Simulation summary

| Formula | Space group | Functional | Result |
|---|---|---|---|
| Ni<sub>12</sub>Pt<sub>3</sub>Cu | P4/mmm | r2SCAN meta-GGA | plasma frequency ω<sub>p</sub> 5.12 eV; rms band velocity at the Fermi level 3.21 ×10⁵ m/s; bulk resistivity × electron mean free path 8.60 ×10⁻¹⁶ Ω m²; lowest plasma frequency ω<sub>p</sub> 4.73 eV; largest principal value of ω<sub>p</sub> 5.30 eV; best-axis ρλ 7.61 ×10⁻¹⁶ Ω m² |
| ScPdCuAl | F-43m | r2SCAN meta-GGA | plasma frequency ω<sub>p</sub> 5.35 eV; rms band velocity at the Fermi level 5.88 ×10⁵ m/s; bulk resistivity × electron mean free path 10.4 ×10⁻¹⁶ Ω m² |
| Ti<sub>4</sub>Ta<sub>2</sub>Al<sub>3</sub>C<sub>3</sub> | C2/c | r2SCAN meta-GGA | plasma frequency ω<sub>p</sub> 3.26 eV; rms band velocity at the Fermi level 4.09 ×10⁵ m/s; bulk resistivity × electron mean free path 20.2 ×10⁻¹⁶ Ω m²; lowest plasma frequency ω<sub>p</sub> 3.20 eV; largest principal value of ω<sub>p</sub> 3.32 eV; best-axis ρλ 18.0 ×10⁻¹⁶ Ω m² |
| GdZn<sub>3</sub> | Cmcm | r2SCAN meta-GGA | plasma frequency ω<sub>p</sub> 4.17 eV; rms band velocity at the Fermi level 4.74 ×10⁵ m/s; bulk resistivity × electron mean free path 15.4 ×10⁻¹⁶ Ω m²; lowest plasma frequency ω<sub>p</sub> 4.02 eV; largest principal value of ω<sub>p</sub> 4.31 eV; best-axis ρλ 14.8 ×10⁻¹⁶ Ω m² |
| NbRhGa | P-6m2 | r2SCAN meta-GGA | plasma frequency ω<sub>p</sub> 5.68 eV; rms band velocity at the Fermi level 6.79 ×10⁵ m/s; bulk resistivity × electron mean free path 10.4 ×10⁻¹⁶ Ω m²; lowest plasma frequency ω<sub>p</sub> 4.69 eV; largest principal value of ω<sub>p</sub> 7.26 eV; best-axis ρλ 6.37 ×10⁻¹⁶ Ω m² |
| beta-CuSe | - | r2SCAN+rVV10 | plasma frequency ω<sub>p</sub> 3.42 eV; rms band velocity at the Fermi level 4.52 ×10⁵ m/s; bulk resistivity × electron mean free path 20.2 ×10⁻¹⁶ Ω m²; lowest plasma frequency ω<sub>p</sub> 3.19 eV; largest principal value of ω<sub>p</sub> 3.71 eV; best-axis ρλ 15.4 ×10⁻¹⁶ Ω m² |
| Sr<sub>2</sub>TaNbO<sub>6</sub> | Fm-3m | r2SCAN meta-GGA | plasma frequency ω<sub>p</sub> 4.86 eV; rms band velocity at the Fermi level 7.08 ×10⁵ m/s; bulk resistivity × electron mean free path 14.7 ×10⁻¹⁶ Ω m² |
| ScNiZn5 | P4/mmm | r2SCAN meta-GGA | plasma frequency ω<sub>p</sub> 5.32 eV; rms band velocity at the Fermi level 5.96 ×10⁵ m/s; bulk resistivity × electron mean free path 10.9 ×10⁻¹⁶ Ω m²; lowest plasma frequency ω<sub>p</sub> 5.15 eV; largest principal value of ω<sub>p</sub> 5.41 eV; best-axis ρλ 10.4 ×10⁻¹⁶ Ω m² |
| Fe<sub>2</sub>Ni<sub>9</sub>Ir | P4/mmm | r2SCAN meta-GGA | plasma frequency ω<sub>p</sub> 5.31 eV; rms band velocity at the Fermi level 3.67 ×10⁵ m/s; bulk resistivity × electron mean free path 9.39 ×10⁻¹⁶ Ω m²; lowest plasma frequency ω<sub>p</sub> 5.14 eV; largest principal value of ω<sub>p</sub> 5.40 eV; best-axis ρλ 8.79 ×10⁻¹⁶ Ω m² |
| La<sub>2</sub>RhIn | Pnma | r2SCAN meta-GGA | plasma frequency ω<sub>p</sub> 2.67 eV; rms band velocity at the Fermi level 3.04 ×10⁵ m/s; bulk resistivity × electron mean free path 22.2 ×10⁻¹⁶ Ω m²; lowest plasma frequency ω<sub>p</sub> 2.47 eV; largest principal value of ω<sub>p</sub> 3.01 eV; best-axis ρλ 17.5 ×10⁻¹⁶ Ω m² |
| VMnPd4 | Pmmm | r2SCAN meta-GGA | plasma frequency ω<sub>p</sub> 3.01 eV; rms band velocity at the Fermi level 2.90 ×10⁵ m/s; bulk resistivity × electron mean free path 17.6 ×10⁻¹⁶ Ω m²; lowest plasma frequency ω<sub>p</sub> 2.16 eV; largest principal value of ω<sub>p</sub> 3.51 eV; best-axis ρλ 12.3 ×10⁻¹⁶ Ω m² |
| Rb<sub>6</sub>Mn<sub>2</sub>CrCl<sub>12</sub> | I4/mmm | r2SCAN+U+rVV10 | plasma frequency ω<sub>p</sub> 0.92 eV; rms band velocity at the Fermi level 5.14 ×10⁵ m/s; bulk resistivity × electron mean free path 307 ×10⁻¹⁶ Ω m²; lowest plasma frequency ω<sub>p</sub> 0.00 eV; largest principal value of ω<sub>p</sub> 1.13 eV; best-axis ρλ 205 ×10⁻¹⁶ Ω m² |
| In<sub>2</sub>MoTeO<sub>8</sub> | Cmmm | r2SCAN meta-GGA | plasma frequency ω<sub>p</sub> 1.04 eV; rms band velocity at the Fermi level 3.76 ×10⁵ m/s; bulk resistivity × electron mean free path 193 ×10⁻¹⁶ Ω m²; lowest plasma frequency ω<sub>p</sub> 0.17 eV; largest principal value of ω<sub>p</sub> 1.77 eV; best-axis ρλ 69.6 ×10⁻¹⁶ Ω m² |
| ScMg<sub>4</sub>Pd<sub>15</sub> | P4/mmm | r2SCAN meta-GGA | plasma frequency ω<sub>p</sub> 4.58 eV; rms band velocity at the Fermi level 3.72 ×10⁵ m/s; bulk resistivity × electron mean free path 10.7 ×10⁻¹⁶ Ω m²; lowest plasma frequency ω<sub>p</sub> 4.02 eV; largest principal value of ω<sub>p</sub> 4.84 eV; best-axis ρλ 9.97 ×10⁻¹⁶ Ω m² |
| MnGa<sub>2</sub> | P4/mmm | r2SCAN meta-GGA | plasma frequency ω<sub>p</sub> 4.04 eV; rms band velocity at the Fermi level 4.52 ×10⁵ m/s; bulk resistivity × electron mean free path 14.4 ×10⁻¹⁶ Ω m²; lowest plasma frequency ω<sub>p</sub> 3.95 eV; largest principal value of ω<sub>p</sub> 4.09 eV; best-axis ρλ 14.2 ×10⁻¹⁶ Ω m² |
| La4RhPt2 | C2/m | r2SCAN meta-GGA | plasma frequency ω<sub>p</sub> 3.11 eV; rms band velocity at the Fermi level 3.78 ×10⁵ m/s; bulk resistivity × electron mean free path 20.3 ×10⁻¹⁶ Ω m²; lowest plasma frequency ω<sub>p</sub> 2.94 eV; largest principal value of ω<sub>p</sub> 3.33 eV; best-axis ρλ 17.7 ×10⁻¹⁶ Ω m² |
| MnSn<sub>2</sub>S<sub>4</sub> | Cmmm | r2SCAN meta-GGA | plasma frequency ω<sub>p</sub> 3.25 eV; rms band velocity at the Fermi level 4.37 ×10⁵ m/s; bulk resistivity × electron mean free path 23.4 ×10⁻¹⁶ Ω m²; lowest plasma frequency ω<sub>p</sub> 2.39 eV; largest principal value of ω<sub>p</sub> 3.99 eV; best-axis ρλ 19.2 ×10⁻¹⁶ Ω m² |
| Mg<sub>6</sub>Ag<sub>5</sub> | Immm | r2SCAN meta-GGA | plasma frequency ω<sub>p</sub> 6.37 eV; rms band velocity at the Fermi level 9.62 ×10⁵ m/s; bulk resistivity × electron mean free path 12.3 ×10⁻¹⁶ Ω m²; lowest plasma frequency ω<sub>p</sub> 5.82 eV; largest principal value of ω<sub>p</sub> 6.73 eV; best-axis ρλ 11.1 ×10⁻¹⁶ Ω m² |
| TbCr<sub>2</sub>Si<sub>2</sub> | I4/mmm | r2SCAN meta-GGA | plasma frequency ω<sub>p</sub> 3.08 eV; rms band velocity at the Fermi level 3.74 ×10⁵ m/s; bulk resistivity × electron mean free path 21.2 ×10⁻¹⁶ Ω m²; lowest plasma frequency ω<sub>p</sub> 2.65 eV; largest principal value of ω<sub>p</sub> 3.27 eV; best-axis ρλ 19.4 ×10⁻¹⁶ Ω m² |
| FePdO<sub>4</sub> | I4<sub>1</sub>md | r2SCAN+U | plasma frequency ω<sub>p</sub> 1.29 eV; rms band velocity at the Fermi level 1.83 ×10⁵ m/s; bulk resistivity × electron mean free path 62.3 ×10⁻¹⁶ Ω m²; lowest plasma frequency ω<sub>p</sub> 0.95 eV; largest principal value of ω<sub>p</sub> 1.43 eV; best-axis ρλ 54.5 ×10⁻¹⁶ Ω m² |
| TaRhCu | Ama2 | r2SCAN meta-GGA | plasma frequency ω<sub>p</sub> 2.69 eV; rms band velocity at the Fermi level 3.16 ×10⁵ m/s; bulk resistivity × electron mean free path 26.1 ×10⁻¹⁶ Ω m²; lowest plasma frequency ω<sub>p</sub> 2.44 eV; largest principal value of ω<sub>p</sub> 2.87 eV; best-axis ρλ 23.7 ×10⁻¹⁶ Ω m² |
| ErSi | Cmcm | r2SCAN meta-GGA | plasma frequency ω<sub>p</sub> 4.02 eV; rms band velocity at the Fermi level 5.37 ×10⁵ m/s; bulk resistivity × electron mean free path 16.9 ×10⁻¹⁶ Ω m²; lowest plasma frequency ω<sub>p</sub> 2.26 eV; largest principal value of ω<sub>p</sub> 5.87 eV; best-axis ρλ 7.87 ×10⁻¹⁶ Ω m² |
| MgHf<sub>2</sub>C | R-3m | r2SCAN meta-GGA | plasma frequency ω<sub>p</sub> 3.59 eV; rms band velocity at the Fermi level 4.15 ×10⁵ m/s; bulk resistivity × electron mean free path 18.0 ×10⁻¹⁶ Ω m²; lowest plasma frequency ω<sub>p</sub> 2.63 eV; largest principal value of ω<sub>p</sub> 3.98 eV; best-axis ρλ 14.9 ×10⁻¹⁶ Ω m² |
| BaAu<sub>6</sub>Ga | R-3m | r2SCAN meta-GGA | plasma frequency ω<sub>p</sub> 4.05 eV; rms band velocity at the Fermi level 7.82 ×10⁵ m/s; bulk resistivity × electron mean free path 25.2 ×10⁻¹⁶ Ω m²; lowest plasma frequency ω<sub>p</sub> 2.12 eV; largest principal value of ω<sub>p</sub> 4.72 eV; best-axis ρλ 18.7 ×10⁻¹⁶ Ω m² |